DFT results

crystal  space group  functional  result
LuBi$_8$In$_3$Nb$_4$O$_{28}$  P2/m, no. 10  HSE  theoretical E$_{gap}$ with SO coupling 2.67 eV; ρ$_{calc}$ 8.11 g/cm^3; formation energy ΔE$_{cp}$ relative to the most competing phases 53 meV atom⁻¹
Sc7In24GaS48  R3  r2SCANh  theoretical E$_{gap}$ with SO coupling 2.32 eV; ρ$_{calc}$ 4.46 g/cm^3; formation energy ΔE$_{cp}$ relative to the most competing phases 46 meV atom⁻¹
Cs$_{16}$KCu$_{15}$Se$_{16}$  C2/m, no. 12  HSEsol  theoretical E$_{gap}$ with SO coupling 2.47 eV; ρ$_{calc}$ 4.53 g/cm^3; formation energy ΔE$_{cp}$ relative to the most competing phases 58 meV atom⁻¹
LuGa$_{11}$Si$_{36}$C$_{36}$N$_{12}$  Cm, no. 8  HSE  theoretical E$_{gap}$ with SO coupling 3.54 eV
LiLa$_8$Ag$_7$O$_{16}$  P$\bar{1}$, no. 2  r2SCANh  theoretical E$_{gap}$ with SO coupling 4.01 eV; ρ$_{calc}$ 5.76 g/cm^3; formation energy ΔE$_{cp}$ relative to the most competing phases 25 meV atom⁻¹
TlGa$_{15}$N$_{16}$  Im$\bar{3}$m, no. 229  r2SCANh  theoretical E$_{gap}$ with SO coupling 1.43 eV; ρ$_{calc}$ 7.96 g/cm^3; formation energy ΔE$_{cp}$ relative to the most competing phases 572 meV atom⁻¹
Sc10Se19  P42/n  r2SCANh  theoretical E$_{gap}$ with SO coupling 0.52 eV; ρ$_{calc}$ 5.43 g/cm^3; formation energy ΔE$_{cp}$ relative to the most competing phases 174 meV atom⁻¹
Li$_8$LaMg$_{48}$Sc$_7$O$_{64}$  I4/mmm, no. 139  HSE  theoretical E$_{gap}$ with SO coupling 6.19 eV
YSc$_7$In$_{24}$S$_{48}$  R3, no. 146  r2SCANh  theoretical E$_{gap}$ with SO coupling 2.45 eV; ρ$_{calc}$ 4.43 g/cm^3; formation energy ΔE$_{cp}$ relative to the most competing phases 43 meV atom⁻¹
Ag8BiGa7Se8S8  P1  r2SCANh  theoretical E$_{gap}$ with SO coupling 1.77 eV; ρ$_{calc}$ 5.35 g/cm^3; formation energy ΔE$_{cp}$ relative to the most competing phases 34 meV atom⁻¹
Ag$_7$AuTa$_4$Nb$_4$O$_{24}$  I4mm, no. 107  HSE  theoretical E$_{gap}$ with SO coupling 2.60 eV; ρ$_{calc}$ 8.10 g/cm^3; formation energy ΔE$_{cp}$ relative to the most competing phases 84 meV atom⁻¹
Ba3SrTi4O12  I4mm  r2SCANh  theoretical E$_{gap}$ with SO coupling 3.09 eV; ρ$_{calc}$ 5.81 g/cm^3; formation energy ΔE$_{cp}$ relative to the most competing phases 6 meV atom⁻¹